Calculated properties

At the r²SCAN level, a pair made of a Mg dopant on a Hf site and a Sr dopant on a Hf site in orthorhombic hafnium oxide in Pca2₁, No. 29 (remark: the host may rearrange around Mg_Hf–Sr_Hf(-2)) shows a binding energy (positive if they attract) (Mg_Hf(-2) + Sr_Hf(0) → Mg_Hf–Sr_Hf(-2)) of 1.19 eV.